Calculated properties

formula, symmetry, case, method, remark, result
rocksalt MgO, -, "fluorine dopant on an oxygen site paired with a magnesium-site vacancy, defect charge 0, spin state S = 1/2, local symmetry close to C_4v", PBEsol on HSE06 geometries, "HSE06, which gave the structure, may spread the hole too far", total net spin on fluorine atoms 0.00 electrons; total net spin on magnesium atoms -0.01 electrons; total net spin on oxygen atoms 1.01 electrons
HfSiO4, I41/amd, "F on O's site next to P on Si's site, charge -1, spin 1/2, about C1 symmetry", HSE06, this charge is never the stable one, total net spin on fluorine atoms 0.03 electrons; total net spin on hafnium atoms 0.05 electrons; total net spin on oxygen atoms 0.37 electrons; total net spin on phosphorus atoms 0.51 electrons; total net spin on silicon atoms 0.04 electrons
polar orthorhombic HfO2, Pca2_1, "fluorine dopant on an oxygen site paired with a titanium dopant on a hafnium site, defect charge -1, spin quantum number 1, O lattice site coordinated to 3 Hf, ⟨d⟩ = 2.10 Å, point symmetry approx. C1", PBEsol on HSE06 geometries, the electron may be partly the host's own, total net spin on fluorine atoms 0.04 electrons; total net spin on hafnium atoms 0.20 electrons; total net spin on oxygen atoms 0.28 electrons; total net spin on titanium atoms 1.48 electrons
ordered Hf0.5Zr0.5O2, Pc, "fluorine dopant on an oxygen site paired with a scandium dopant on a hafnium site, polar orthorhombic polymorph, (001) planes occupied alternately by hafnium and zirconium, net charge +1, electron spin 1/2, at the oxygen position averaging 2.11 Å from 2 Hf and 1 Zr, symmetry close to C1", r²SCAN on HSE06 geometries, "a lower, rearranged state exists", total net spin on fluorine atoms 0.00 electrons; total net spin on hafnium atoms -0.01 electrons; total net spin on oxygen atoms 1.05 electrons; total net spin on scandium atoms -0.01 electrons; total net spin on zirconium atoms -0.03 electrons